{"formula": "3C-SiC", "sg": "F-43m, no. 216", "case": "Ga replacing C, charge state +2, 3 unpaired electrons, free-carrier scattering neglected, defect concentration 1 × 10²⁰ cm⁻³", "xc": "PBEsol (partly with r²SCAN force constants) + T-matrix and Boltzmann transport", "remark": "the same calculation in r2SCAN missed its lab check on dopants that give free carriers; the defect's scattering is probably a little low; leaves out scattering by the defect's spin or reorientation; from a small supercell, whose images affect the defect strongly", "average rate of phonon scattering by defects at 2 THz [ns⁻¹]": 0.92, "average rate of phonon scattering by defects at 3 THz [ns⁻¹]": 16, "average rate of phonon scattering by defects at 4 THz [ns⁻¹]": 570, "average rate of phonon scattering by defects at 6 THz [ns⁻¹]": 55, "average rate of phonon scattering by defects at 8 THz [ns⁻¹]": 130, "average rate of phonon scattering by defects at 12 THz [ns⁻¹]": 150}